Calculated properties

| Crystal | Space group | System | Functional | Remark | Defect formation energy [eV] |
|---|---|---|---|---|---|
| ordered Ba0.5Sr0.125Ca0.375 | P4/mmm | Sr_i[0], 32-atom supercell, elemental reference states | MS-PBEl | doubtful: it includes the strain energy of another functional's geometry | 1.52 |
| Pd5Au2Cu | Pbam | V_Cu[0], 32-atom supercell, elemental reference states | DFT-PBEsol | - | 1.44 |
| Ca2AsH | Cmcm | V_H[0], 32-atom supercell, elemental reference states | DFT-PBEsol | - | 1.29 |
| Y3AlO6 | R-3 | V_Y[0], 40-atom supercell, elemental reference states | r2SCAN+D3(BJ) | doubtful: it includes the strain energy of another functional's geometry | 14.16 |
| Ti10PdSb5 | C2 | V_Ti[0] (6-fold site), 32-atom supercell, elemental reference states | SevenNet-0 (machine-learned potential) | - | 1.13 |
| LaTiGe3 | P63/mmc | B_i[0], 30-atom supercell, elemental reference states | optB88-vdW | doubtful: it includes the strain energy of another functional's geometry | 2.70 |
| NiGaAlO4 | Imma | V_O[0] (next to 1 Al, 1 Ga and 2 Ni), 28-atom supercell, elemental reference states | DFT-r2SCAN | not the ground state | 4.85 |
| TbFe4Al8 | I4/mmm | neutral Al-on-Fe antisite, 26-atom cell, from the pure elements | DFT-PBEsol | - | 0.65 |
| Sr2HgPBi | P21/m | P_Hg[0], 30-atom supercell, elemental reference states | DFT-r2SCAN | - | 0.74 |
| AuInSn | P63mc | neutral Sn vacancy, 24-atom cell, from the pure elements | DFT-PBEsol | - | 1.01 |
| Sc6NiGa2 | P-62m | Ga_Sc[0] (13-fold site), 27-atom supercell, elemental reference states | PET-OMat-S (machine-learned potential) | - | -0.18 |
| Ga2Al2NP3 | P1 | V_Ga[0] (next to 1 N), 32-atom supercell, elemental reference states | vdW-DF-C09 | doubtful: it includes the strain energy of another functional's geometry | 2.78 |
| ZnInNO | Pca21 | neutral O vacancy, 32-atom cell, from the pure elements | DFT-PBEsol | - | 3.86 |
| Hf2ZrNbN4 | I-4m2 | N_i[0], 32-atom supercell, elemental reference states | SOGGA | doubtful: it includes the strain energy of another functional's geometry | 2.58 |
| CaZnGe | P63/mmc | V_Ca[0], 24-atom supercell, elemental reference states | DFT (LDA) | doubtful: it includes the strain energy of another functional's geometry | 3.85 |
| Ti5Nb3C4 | Cm | V_C[0] (site 3 of 3), 24-atom supercell, elemental reference states | MACE-MPA-0 (machine-learned potential) | - | 2.51 |
| Hf3AuCu2Zn3 | P31m | Hf_Cu[0], 27-atom supercell, elemental reference states | PET-OMat-S (machine-learned potential) | - | 2.34 |
| La2Ni4AuSb3 | P-4m2 | V_La[0], 30-atom supercell, elemental reference states | MACE-MPA-0 (machine-learned potential) | - | 3.99 |
| Zr8NO3 | C2/m | V_Zr[0] (site 2 of 3), 36-atom supercell, elemental reference states | SevenNet-l3i5 (machine-learned potential) | - | 1.31 |
| LaTi2AlO6 | Pmc21 | V_O[0] (site 3 of 4), 40-atom supercell, elemental reference states | BEEF-vdW | doubtful: it includes the strain energy of another functional's geometry | 6.02 |
| Y2Ir3GaSi4 | P-4m2 | Ga_Ir[0] (5-fold site), 30-atom supercell, elemental reference states | DFT-PBEsol | - | 1.38 |
| Sn2SSe2Te | C2/m | neutral Se interstitial, 24-atom cell, from the pure elements | DFT-HSE06 | - | 0.81 |
| CaAu10Ag2 | P-1 | Ag_i[0], 26-atom supercell, elemental reference states | DFT-PBEsol | - | 0.68 |
| La4Ge3 | I-43d | neutral Ge interstitial, 28-atom cell, La-rich | r2SCAN+SOC | doubtful: it includes the strain energy of another functional's geometry | 3.20 |